Simulation summary

| compound | space group | system | expt. | theory | remark | surface energy γ [J/m2] |
|---|---|---|---|---|---|---|
| hexagonal WSi2(0001) surface | - | 11.1 Å film | - | DFT-PBEsol | doubtful: it includes the strain energy of another functional's geometry | 2.19 |
| trigonal ordered PbS0.5Te0.5(11-20) surface | P3m1 | 4.3 Å film | - | DFT-PBEsol | - | 0.24 |
| monoclinic ordered AgBr0.5I0.5(100) surface | C2/m | 6.4 Å film | - | revPBE | doubtful: it includes the strain energy of another functional's geometry | 0.09 |
| tetragonal Al4 Sr1(100) surface | I4/mmm | 11.0 Å film | - | DFT-PBEsol | - | 0.90 |
| trigonal Al2 Cu1 Ni1 Pt1(11-20) surface | P3m1 | 4.1 Å film | - | SevenNet-0 (machine-learned potential) | - | 1.37 |
| tetragonal Ge2 Pd2 Sr1(100) surface | I4/mmm | 4.4 Å film | - | optB88-vdW | doubtful: it includes the strain energy of another functional's geometry | 0.97 |
| tetragonal perovskite SrHfO3(100) surface | - | 5.7 Å film | - | SevenNet-0 (machine-learned potential) | - | 0.96 |
| wurtzite MgO(10-10) surface | P63mc | 8.6 Å film | MgO (Fm-3m): mean surface energy = 1 J/m² (298 K) | SevenNet-l3i5 (machine-learned potential) | - | 1.23 |
| hexagonal C2 Mn1 Nb1(10-10) surface | P63/mmc | 9.8 Å film | - | DFT-PBEsol | doubtful | 2.15 |
| tetragonal B1 Nb1 O4(110) surface | I41/amd | 6.7 Å film | - | DFT-PBEsol | doubtful: it includes the strain energy of another functional's geometry | 1.46 |
| rutile TiO2 | P42/mnm | (001) surface, 8.8 Å film | TiO2 (rutile, P42/mnm): mean surface energy = 2.2 J/m² (calorimetry) | Buckingham (force field) | - | 2.39 |
| tetragonal Co1 Mn2 Ni1(110) surface | P4/mmm | 4.0 Å film | - | DFT-PBE | doubtful: it includes the strain energy of another functional's geometry | 2.39 |
| pyrite-type PdSe2(001) surface | - | 6.2 Å film | - | DFT-PBE | - | 0.17 |
| cubic Cs2 F6 Fe1 Na1(110) surface | Fm-3m | 9.2 Å film | - | MACE-MPA-0+D3(BJ) (machine-learned potential) | - | 0.57 |
| orthorhombic Al2 Nb1 Ru3(010) surface | Cmmm | 6.4 Å film | - | DFT-PBEsol | - | 2.44 |
| monoclinic Fe1 Ni1(100) surface | C2/m | 8.2 Å film | - | PET-OMat-S (machine-learned potential) | - | 2.05 |
| rhombohedral Cr1 K1 S2(11-20) surface | R-3m | 3.6 Å film | - | DFT-PBEsol | - | 0.41 |
| anti-CdI2-type Ti2O(10-10) surface | - | 5.2 Å film | - | DFT (LDA) | - | 2.99 |
| SnSiO4 | Pmn21 | (100) surface, 7.4 Å film | - | MACE-MPA-0 (machine-learned potential) | - | 1.35 |
| NaCl-type CaSe(110) surface | - | 12.5 Å film | - | DFT-r2SCAN | - | 0.90 |
| monoclinic ordered Zr0.5Ti0.5O2(001) surface | P2/c | 12.7 Å film | - | DFT-r2SCAN | - | 1.17 |
| příbramite (CuSbSe2) | Pnma | (010) surface, 8.1 Å film | - | SevenNet-l3i5 (machine-learned potential) | - | 0.13 |
| orthorhombic ordered PtGe0.5Si0.5(010) surface | Pmc21 | 18.0 Å film | - | MACE-MPA-0 (machine-learned potential) | - | 1.54 |
| rhombohedral Al1 As2 B1(11-20) surface | R3m | 7.4 Å film | - | DFT-PBEsol | - | 0.65 |
| monoclinic O2 Pb1 Zn1(010) surface | P21/m | 9.2 Å film | - | DFT-PBEsol | doubtful: the cells may differ in a second way, such as a distortion that only some of them made, so their differences needn't come from the stated change | 0.40 |
| cubic Ga1 Sc1(110) surface | Pm-3m | 9.5 Å film | - | PET-MAD-S 1.6 (machine-learned potential) | - | 1.18 |
| rhombohedral As4 B2 Ga3 Sb1(11-20) surface | R3m | 7.7 Å film | - | MACE-MPA-0+D3(BJ) (machine-learned potential) | - | 0.47 |
| monoclinic Ag1 P1 S3(010) surface | C2/m | 6.7 Å film | - | PET-MAD-S 1.6 (machine-learned potential) | - | 0.17 |
| hexagonal Ge1 Zr1(10-10) surface | P63/mmc | 13.2 Å film | - | DFT-PBEsol | doubtful: it includes the strain energy of another functional's geometry | 1.34 |
| MnP-type PtGe(001) surface | - | 6.1 Å film | - | DFT (LDA) | doubtful: it includes the strain energy of another functional's geometry | 1.36 |
| tetragonal N1 Ta2(110) surface | I41/amd | 6.2 Å film | - | optB86b-vdW | doubtful: it includes the strain energy of another functional's geometry | 3.38 |
| GeSi3C3Sn | R3m | (11-20) surface, 6.7 Å film | - | DFT-r2SCAN | doubtful: it includes the strain energy of another functional's geometry | 1.08 |